First-principles data

1. TiSiTe in No. 129, spin-orbit: if heavy: the Boltzmann equation for a metal (r2SCAN, scaled by Ziman's formula, with PBEsol's spin-orbit correction) Ziman resistivity ρe-ph at T = 77 K (r²SCAN plus SOC correction, if any) 2.18 micro-ohm cm
2. Hf2NbHgB4 in No. 187, spin-orbit: if heavy: the Boltzmann equation for a metal (r2SCAN, scaled by Ziman's formula, with PBEsol's spin-orbit correction) Ziman resistivity ρe-ph at T = 77 K (r²SCAN plus SOC correction, if any) 1.88 micro-ohm cm